Relaxed structures from a DFT study of the ligand transfer F* + SiCl4 → Cl* + SiFCl3, which hands Cl to a top Sc atom (originally bonded to 5 F) on ScF3(100) at its fivefold site

They can include metastable forms and reference structures, such as a clean host or a free molecule. Learned potentials proposed many of the starting structures, and made any amorphous part.

A slab (Cl4F90Sc30Si), relaxed in r2SCAN+rVV10 with the first 35 atoms held:
125
Lattice="12.7155 0 0 0 12.7155 0 0 0 27.5" pbc="T T F"
F 8.837 1.39 6.002
F 1.21 3.934 6.002
F 6.298 6.477 6
F 11.379 9.02 6.001
F 3.749 11.561 6.002
Sc 8.912 1.263 7.825
Sc 1.282 3.806 7.824
Sc 6.368 6.349 7.822
Sc 11.455 8.892 7.823
Sc 3.825 11.435 7.824
F 10.866 0.598 7.906
F 0.639 1.844 7.917
F 3.237 3.141 7.907
F 5.725 4.387 7.915
F 8.323 5.684 7.906
F 10.812 6.931 7.918
F 0.694 8.227 7.902
F 3.183 9.474 7.919
F 5.78 10.771 7.904
F 8.268 12.017 7.918
F 4.487 0.663 8.087
F 6.963 1.904 8.101
F 9.573 3.205 8.089
F 12.049 4.447 8.099
F 1.943 5.748 8.091
F 4.419 6.989 8.096
F 7.029 8.292 8.088
F 9.506 9.533 8.1
F 12.117 10.835 8.087
F 1.877 12.076 8.102
Sc 0.005 0.001 8.293
Sc 5.091 2.544 8.293
Sc 10.177 5.087 8.293
Sc 2.548 7.63 8.292
Sc 7.634 10.173 8.293
F 8.99 1.148 9.997
F 1.361 3.682 9.97
F 6.429 6.221 9.969
F 11.522 8.783 9.97
F 3.899 11.312 9.972
F 12.619 0.146 10.207
F 4.988 2.697 10.205
F 10.082 5.22 10.206
F 2.477 7.775 10.207
F 7.556 10.321 10.207
F 6.979 1.875 11.941
Sc 1.28 3.806 11.92
F 12.07 4.419 11.946
Sc 6.369 6.346 11.921
Sc 11.453 8.891 11.922
Sc 3.82 11.434 11.923
F 1.897 12.045 11.945
F 4.429 0.643 11.988
Sc 8.905 1.26 11.964
F 9.527 3.183 12.024
F 1.898 5.728 11.98
F 4.445 6.962 11.99
F 6.978 8.27 11.957
F 9.528 9.504 11.993
F 12.061 10.815 11.999
F 0.673 1.897 12.2
F 3.184 3.197 12.247
F 5.753 4.442 12.213
F 8.274 5.737 12.214
F 10.845 6.983 12.178
F 0.647 8.284 12.205
F 3.215 9.526 12.215
F 5.726 10.827 12.217
F 8.301 12.06 12.225
F 10.817 0.651 12.265
Sc 5.097 2.532 12.262
Sc 10.184 5.075 12.267
Sc 2.553 7.618 12.269
Sc 7.633 10.157 12.267
Sc 0.01 12.706 12.263
F 8.743 1.428 14.017
F 1.128 3.989 13.974
F 6.3 6.527 13.985
F 11.378 9.016 13.986
F 3.717 11.599 13.99
F 5.223 2.382 14.21
F 10.275 5.006 14.222
F 2.608 7.478 14.223
F 7.654 9.972 14.217
F 0.173 12.559 14.21
F 10.798 0.609 15.903
F 3.157 3.169 15.9
Sc 1.279 3.813 15.879
Sc 6.369 6.359 15.896
Sc 11.449 8.893 15.9
Sc 3.805 11.442 15.903
Sc 8.901 1.254 15.956
F 8.261 12.077 15.972
F 0.692 1.928 16.116
F 5.783 4.469 16.08
F 8.24 5.727 16.109
F 10.843 7.019 16.144
F 0.603 8.239 16.101
F 3.198 9.556 16.074
F 5.666 10.787 16.147
F 9.542 3.126 16.211
F 4.455 0.567 16.284
Sc 5.083 2.537 16.333
F 12.144 4.407 16.299
F 1.925 5.639 16.313
F 4.509 6.942 16.283
F 6.987 8.196 16.333
F 9.592 9.498 16.258
F 12.096 10.733 16.271
Sc 0.002 12.704 16.333
F 7.037 1.865 16.394
Sc 10.188 5.066 16.367
Sc 2.554 7.609 16.367
Sc 7.635 10.16 16.354
F 1.966 12.039 16.362
F 12.493 0.144 18.148
F 4.752 2.784 18.122
F 10.108 5.163 18.196
F 2.503 7.772 18.19
F 7.655 10.343 18.179
Cl 9.454 0.825 18.629
Cl 6.279 0.341 19.427
Cl 7.602 3.416 19.451
Si 7.889 1.468 19.832
Cl 8.491 1.19 21.729

A slab (Cl4F90Sc30Si), relaxed in r2SCAN+rVV10 with the first 35 atoms held:
125
Lattice="12.7155 0 0 0 12.7155 0 0 0 27.5" pbc="T T F"
F 8.837 1.39 6.002
F 1.21 3.934 6.002
F 6.298 6.477 6
F 11.379 9.02 6.001
F 3.749 11.561 6.002
Sc 8.912 1.263 7.825
Sc 1.282 3.806 7.824
Sc 6.368 6.349 7.822
Sc 11.455 8.892 7.823
Sc 3.825 11.435 7.824
F 10.866 0.598 7.906
F 0.639 1.844 7.917
F 3.237 3.141 7.907
F 5.725 4.387 7.915
F 8.323 5.684 7.906
F 10.812 6.931 7.918
F 0.694 8.227 7.902
F 3.183 9.474 7.919
F 5.78 10.771 7.904
F 8.268 12.017 7.918
F 4.487 0.663 8.087
F 6.963 1.904 8.101
F 9.573 3.205 8.089
F 12.049 4.447 8.099
F 1.943 5.748 8.091
F 4.419 6.989 8.096
F 7.029 8.292 8.088
F 9.506 9.533 8.1
F 12.117 10.835 8.087
F 1.877 12.076 8.102
Sc 0.005 0.001 8.293
Sc 5.091 2.544 8.293
Sc 10.177 5.087 8.293
Sc 2.548 7.63 8.292
Sc 7.634 10.173 8.293
F 8.92 1.171 9.998
F 1.312 3.7 9.971
F 6.421 6.219 9.972
F 11.521 8.776 9.972
F 3.867 11.321 9.968
F 12.704 0.129 10.207
F 5.079 2.682 10.209
F 10.106 5.218 10.211
F 2.467 7.765 10.208
F 7.577 10.32 10.204
Sc 1.271 3.808 11.925
Sc 6.36 6.349 11.924
Sc 11.452 8.893 11.924
Sc 3.828 11.436 11.92
F 4.462 0.638 11.959
Sc 8.909 1.26 11.968
F 9.53 3.186 12.019
F 12.073 4.442 12.024
F 1.902 5.727 12.008
F 4.443 6.983 11.99
F 7.003 8.261 11.955
F 9.541 9.535 11.988
F 12.103 10.803 11.988
F 10.817 0.622 12.1
F 6.993 1.901 12.134
F 3.174 3.182 12.116
F 1.914 12.077 12.064
F 0.645 1.908 12.22
F 5.73 4.451 12.232
F 8.259 5.721 12.212
F 10.816 6.996 12.195
F 0.633 8.258 12.219
F 3.185 9.539 12.196
F 5.725 10.791 12.166
F 8.267 12.074 12.233
Sc 5.08 2.537 12.267
Sc 10.172 5.081 12.276
Sc 2.548 7.624 12.272
Sc 7.637 10.157 12.266
Sc 0.003 12.708 12.269
F 9.029 1.352 14.027
F 1.267 3.936 13.997
F 6.29 6.542 13.988
F 11.367 9.048 13.992
F 3.844 11.575 13.977
F 4.935 2.438 14.216
F 10.246 5.007 14.233
F 2.625 7.533 14.23
F 7.673 9.968 14.215
F 12.639 12.605 14.226
Sc 1.264 3.817 15.915
Sc 6.349 6.367 15.9
Sc 11.44 8.904 15.905
Sc 3.822 11.448 15.891
Sc 8.893 1.258 15.971
F 6.99 1.874 15.97
F 8.296 12.069 15.971
F 0.62 1.942 16.058
F 5.711 4.489 16.055
F 8.214 5.719 16.111
F 10.844 7.024 16.142
F 0.601 8.277 16.093
F 5.689 10.8 16.093
F 1.938 12.032 16.063
F 9.522 3.135 16.236
F 3.211 9.575 16.159
F 4.419 0.571 16.34
F 10.761 0.624 16.343
Sc 5.08 2.535 16.339
F 3.107 3.169 16.283
F 12.133 4.422 16.315
F 1.901 5.67 16.253
F 4.5 6.967 16.307
F 6.985 8.197 16.334
F 9.585 9.484 16.304
F 12.056 10.745 16.335
Sc 10.166 5.076 16.376
Sc 2.545 7.628 16.377
Sc 7.634 10.163 16.354
Sc 0.008 12.704 16.362
F 0.322 0.075 18.167
F 5.303 2.624 18.159
F 10.083 5.179 18.204
F 2.444 7.718 18.202
F 7.572 10.384 18.175
Cl 8.159 1.224 18.639
Cl 10.402 11.655 19.448
Cl 11.153 2.204 19.553
Si 9.765 0.792 19.878
Cl 9.071 0.885 21.762

A slab (Cl4F90Sc30Si), relaxed in r2SCAN+rVV10 with the first 35 atoms held:
125
Lattice="12.7155 0 0 0 12.7155 0 0 0 27.5" pbc="T T F"
F 8.837 1.39 6.002
F 1.21 3.934 6.002
F 6.298 6.477 6
F 11.379 9.02 6.001
F 3.749 11.561 6.002
Sc 8.912 1.263 7.825
Sc 1.282 3.806 7.824
Sc 6.368 6.349 7.822
Sc 11.455 8.892 7.823
Sc 3.825 11.435 7.824
F 10.866 0.598 7.906
F 0.639 1.844 7.917
F 3.237 3.141 7.907
F 5.725 4.387 7.915
F 8.323 5.684 7.906
F 10.812 6.931 7.918
F 0.694 8.227 7.902
F 3.183 9.474 7.919
F 5.78 10.771 7.904
F 8.268 12.017 7.918
F 4.487 0.663 8.087
F 6.963 1.904 8.101
F 9.573 3.205 8.089
F 12.049 4.447 8.099
F 1.943 5.748 8.091
F 4.419 6.989 8.096
F 7.029 8.292 8.088
F 9.506 9.533 8.1
F 12.117 10.835 8.087
F 1.877 12.076 8.102
Sc 0.005 0.001 8.293
Sc 5.091 2.544 8.293
Sc 10.177 5.087 8.293
Sc 2.548 7.63 8.292
Sc 7.634 10.173 8.293
F 8.973 1.134 9.971
F 1.346 3.672 9.967
F 6.447 6.23 9.971
F 11.511 8.764 9.994
F 3.893 11.321 9.971
F 12.643 0.169 10.205
F 5.014 2.678 10.208
F 10.096 5.254 10.206
F 2.461 7.784 10.204
F 7.561 10.31 10.209
Sc 8.912 1.264 11.922
F 9.548 3.178 11.945
Sc 1.281 3.804 11.918
Sc 6.369 6.348 11.923
F 4.457 6.99 11.945
F 12.1 10.809 11.946
Sc 3.824 11.432 11.923
F 4.467 0.631 12.005
F 6.995 1.901 11.991
F 12.081 4.445 11.965
F 1.929 5.718 11.958
F 7.01 8.262 12.004
Sc 11.458 8.892 11.961
F 9.537 9.529 12.008
F 1.913 12.083 11.973
F 10.809 0.629 12.221
F 0.645 1.908 12.235
F 3.178 3.165 12.207
F 5.733 4.448 12.199
F 8.265 5.713 12.23
F 0.642 8.245 12.237
F 3.189 9.534 12.201
F 5.721 10.799 12.203
F 8.277 12.082 12.21
Sc 5.095 2.533 12.27
Sc 10.182 5.073 12.261
F 10.82 6.989 12.258
Sc 2.559 7.614 12.262
Sc 7.64 10.164 12.271
Sc 0.01 12.701 12.261
F 8.831 1.447 13.986
F 1.213 4.021 13.97
F 6.245 6.5 13.988
F 11.399 9.124 14.012
F 3.734 11.572 13.991
F 5.145 2.426 14.227
F 10.234 4.84 14.206
F 2.7 7.471 14.211
F 7.663 10.074 14.228
F 0.08 12.507 14.209
Sc 8.909 1.278 15.898
F 0.683 1.912 15.906
Sc 1.274 3.807 15.876
Sc 6.357 6.358 15.899
F 10.848 6.981 15.894
F 0.646 8.264 15.942
Sc 11.464 8.889 15.95
Sc 3.821 11.438 15.903
F 10.775 0.609 16.037
F 3.137 3.164 16.129
F 5.745 4.478 16.115
F 8.227 5.695 16.067
F 3.233 9.554 16.129
F 5.692 10.811 16.128
F 8.297 12.12 16.145
F 9.584 9.503 16.221
F 4.449 0.57 16.278
F 7.05 1.877 16.269
F 12.138 4.381 16.302
Sc 10.187 5.075 16.325
F 1.911 5.65 16.264
F 4.514 6.954 16.346
Sc 2.549 7.61 16.349
F 7.003 8.196 16.275
F 1.968 12.028 16.324
Sc 0.014 12.712 16.332
Sc 5.093 2.531 16.372
F 9.546 3.103 16.361
Sc 7.648 10.162 16.369
F 12.094 10.747 16.385
F 12.675 0.419 18.118
F 10.157 5.365 18.138
F 5.048 2.637 18.199
F 2.359 7.734 18.171
F 7.596 10.255 18.2
Cl 11.492 8.187 18.615
Cl 1.038 10.47 19.41
Cl 10.489 11.203 19.462
Si 11.901 9.824 19.824
Cl 11.79 9.159 21.717

A slab (Cl4F90Sc30Si), relaxed in r2SCAN+rVV10 with the first 35 atoms held:
125
Lattice="12.7155 0 0 0 12.7155 0 0 0 27.5" pbc="T T F"
F 8.837 1.39 6.002
F 1.21 3.934 6.002
F 6.298 6.477 6
F 11.379 9.02 6.001
F 3.749 11.561 6.002
Sc 8.912 1.263 7.825
Sc 1.282 3.806 7.824
Sc 6.368 6.349 7.822
Sc 11.455 8.892 7.823
Sc 3.825 11.435 7.824
F 10.866 0.598 7.906
F 0.639 1.844 7.917
F 3.237 3.141 7.907
F 5.725 4.387 7.915
F 8.323 5.684 7.906
F 10.812 6.931 7.918
F 0.694 8.227 7.902
F 3.183 9.474 7.919
F 5.78 10.771 7.904
F 8.268 12.017 7.918
F 4.487 0.663 8.087
F 6.963 1.904 8.101
F 9.573 3.205 8.089
F 12.049 4.447 8.099
F 1.943 5.748 8.091
F 4.419 6.989 8.096
F 7.029 8.292 8.088
F 9.506 9.533 8.1
F 12.117 10.835 8.087
F 1.877 12.076 8.102
Sc 0.005 0.001 8.293
Sc 5.091 2.544 8.293
Sc 10.177 5.087 8.293
Sc 2.548 7.63 8.292
Sc 7.634 10.173 8.293
F 8.991 1.154 9.992
F 1.371 3.688 9.98
F 6.428 6.215 9.982
F 11.521 8.796 9.973
F 3.919 11.298 9.976
F 12.602 0.161 10.198
F 4.978 2.71 10.203
F 10.085 5.223 10.204
F 2.462 7.763 10.209
F 7.536 10.33 10.204
F 1.888 12.048 11.839
F 6.976 1.882 11.901
Sc 1.289 3.805 11.932
F 12.088 4.425 11.935
Sc 6.368 6.346 11.946
F 6.982 8.272 11.935
Sc 11.444 8.89 11.925
Sc 3.812 11.442 11.926
F 4.425 0.641 11.96
Sc 8.902 1.257 11.966
F 9.544 3.178 12.026
F 1.897 5.726 12.04
F 4.434 6.964 11.982
F 9.524 9.509 11.991
F 12.058 10.818 12.02
F 10.827 0.641 12.22
F 0.669 1.894 12.204
F 3.189 3.193 12.245
F 5.751 4.437 12.248
F 8.279 5.726 12.238
F 10.839 6.987 12.173
F 0.638 8.285 12.201
F 3.203 9.537 12.219
F 8.299 12.055 12.2
Sc 0.013 12.706 12.219
Sc 5.104 2.526 12.258
Sc 10.192 5.07 12.257
Sc 2.551 7.627 12.271
Sc 7.622 10.158 12.261
F 5.709 10.83 12.259
F 8.668 1.421 13.992
F 1.168 3.906 14.011
F 6.275 6.589 13.978
F 11.369 9.022 14.001
F 3.601 11.656 14.008
F 5.169 2.259 14.201
F 10.42 4.984 14.196
F 2.579 7.556 14.233
F 7.672 9.995 14.211
F 0.428 12.485 14.158
F 10.901 0.587 15.045
F 5.782 4.416 15.797
F 8.303 5.7 15.835
Sc 9.1 1.18 15.905
Sc 1.326 3.805 15.92
Sc 6.397 6.322 15.905
Sc 11.423 8.894 15.913
Sc 3.713 11.509 15.923
F 5.601 10.842 16.046
F 8.383 12.035 16.008
Sc 12.552 0.039 16.071
F 3.183 3.128 16.106
F 9.664 3.083 16.133
F 10.882 7.008 16.13
F 0.636 1.905 16.161
F 4.509 6.952 16.238
F 0.594 8.3 16.17
F 3.138 9.624 16.162
F 12.058 10.795 16.237
F 7.183 1.802 16.307
Sc 5.231 2.511 16.31
Sc 10.204 5.048 16.307
F 1.935 5.658 16.252
F 7 8.193 16.283
F 9.574 9.481 16.318
Sc 7.582 10.166 16.334
F 4.419 0.59 16.395
F 12.196 4.41 16.388
Sc 2.571 7.631 16.366
F 1.821 12.118 16.438
Cl 10.845 0.596 17.84
F 6.602 5.821 18.032
F 5.192 2.919 18.106
F 9.879 5.213 18.114
F 2.523 7.697 18.2
F 7.472 10.336 18.157
Si 6.66 5.84 19.655
Cl 7.726 7.469 20.113
Cl 7.521 4.14 20.241
Cl 4.752 5.997 20.235

A slab (Cl4F90Sc30Si), relaxed in r2SCAN+rVV10 with the first 35 atoms held:
125
Lattice="12.7155 0 0 0 12.7155 0 0 0 27.5" pbc="T T F"
F 8.837 1.39 6.002
F 1.21 3.934 6.002
F 6.298 6.477 6
F 11.379 9.02 6.001
F 3.749 11.561 6.002
Sc 8.912 1.263 7.825
Sc 1.282 3.806 7.824
Sc 6.368 6.349 7.822
Sc 11.455 8.892 7.823
Sc 3.825 11.435 7.824
F 10.866 0.598 7.906
F 0.639 1.844 7.917
F 3.237 3.141 7.907
F 5.725 4.387 7.915
F 8.323 5.684 7.906
F 10.812 6.931 7.918
F 0.694 8.227 7.902
F 3.183 9.474 7.919
F 5.78 10.771 7.904
F 8.268 12.017 7.918
F 4.487 0.663 8.087
F 6.963 1.904 8.101
F 9.573 3.205 8.089
F 12.049 4.447 8.099
F 1.943 5.748 8.091
F 4.419 6.989 8.096
F 7.029 8.292 8.088
F 9.506 9.533 8.1
F 12.117 10.835 8.087
F 1.877 12.076 8.102
Sc 0.005 0.001 8.293
Sc 5.091 2.544 8.293
Sc 10.177 5.087 8.293
Sc 2.548 7.63 8.292
Sc 7.634 10.173 8.293
F 9.005 1.194 9.994
F 1.364 3.706 9.971
F 6.44 6.25 9.972
F 11.541 8.838 9.971
F 3.908 11.328 9.973
F 12.607 0.103 10.21
F 4.986 2.677 10.206
F 10.06 5.151 10.206
F 2.465 7.757 10.209
F 7.538 10.271 10.208
F 6.986 1.888 11.949
Sc 1.285 3.81 11.924
Sc 6.371 6.352 11.926
Sc 11.455 8.893 11.926
Sc 3.826 11.439 11.925
F 1.898 12.042 11.942
F 4.434 0.647 12.023
Sc 8.911 1.264 11.963
F 12.073 4.413 11.963
F 1.893 5.733 12.026
F 4.445 6.967 11.984
F 10.855 6.98 12.044
F 6.982 8.273 12.034
F 9.533 9.508 11.998
F 9.529 3.186 12.142
F 12.059 10.815 12.106
F 8.311 12.058 12.12
F 0.684 1.897 12.151
F 3.191 3.208 12.235
F 5.759 4.446 12.173
F 8.278 5.746 12.222
F 0.652 8.3 12.218
F 3.224 9.528 12.188
F 5.732 10.835 12.227
F 10.828 0.664 12.261
Sc 5.102 2.54 12.265
Sc 10.191 5.089 12.265
Sc 2.556 7.626 12.273
Sc 7.641 10.169 12.275
Sc 0.017 12.713 12.265
F 8.705 1.261 14.006
F 1.143 3.918 13.989
F 6.263 6.468 13.991
F 11.313 8.849 13.998
F 3.702 11.566 13.992
F 5.206 2.451 14.219
F 10.354 5.209 14.212
F 2.626 7.524 14.23
F 7.715 10.1 14.234
F 0.215 12.651 14.218
F 10.835 0.647 15.878
Sc 8.932 1.293 15.946
F 9.559 3.185 15.864
Sc 1.282 3.812 15.901
Sc 6.369 6.379 15.904
Sc 11.442 8.883 15.914
Sc 3.813 11.455 15.906
F 3.161 3.188 16.002
F 8.255 5.776 16.083
F 0.605 8.261 16.106
F 3.21 9.574 16.133
F 5.687 10.826 16.113
F 12.103 10.75 16.091
F 4.461 0.586 16.24
F 0.687 1.929 16.189
F 5.782 4.497 16.165
F 8.323 12.119 16.189
F 7.062 1.908 16.334
F 12.149 4.427 16.308
Sc 10.184 5.071 16.336
F 1.919 5.656 16.271
F 4.514 6.971 16.299
F 6.994 8.229 16.252
F 9.603 9.52 16.301
F 1.962 12.061 16.328
Sc 0.002 12.703 16.311
Sc 5.108 2.548 16.355
F 10.851 7.032 16.358
Sc 2.556 7.624 16.375
Sc 7.645 10.192 16.384
F 9.365 1.563 18.096
F 9.954 4.789 18.142
F 4.865 2.66 18.169
F 2.474 7.723 18.201
F 7.548 10.239 18.213
Cl 12.403 12.679 18.613
Si 9.109 1.758 19.694
Cl 7.486 2.917 19.827
Cl 8.77 12.626 20.378
Cl 10.734 2.601 20.481
